| Crystal | System | Functional | Remark | Oxygen-17 quadrupolar coupling C_Q [MHz] | Quadrupole asymmetry parameter η |
|---|---|---|---|---|---|
| amorphous InGaZnO4 cooled from the melt at 270 K/ps | O atom (bonded to 1 In, 1 Ga and 1 Zn; 2.70 Å from the defect) at interstitial H (charge -1; as H on metal; nearest metals Zn at 1.7 Å, In at 1.8 Å, Zn at 2.9 Å, Ga at 3.2 Å and In at 3.4 Å) | r²SCAN | such values missed their lab check; a learned potential made the glass; usually not the lowest form at this charge; includes a lasting rearrangement of the glass | 5.98 | 0.23 |